Computed values

With r²SCAN, with independent particles, we obtain for ZrTa₅C₆ (space group C2/m) an optical constant k of the film at 193 nm of 2.14 and an index of refraction of the film at 193 nm of 2.12.
Calculations on Cr₃Se₈ (space group R-3) with r²SCAN, with independent particles yield an optical constant k of the film at 193 nm of 1.45 and an index of refraction of the film at 193 nm of 1.40.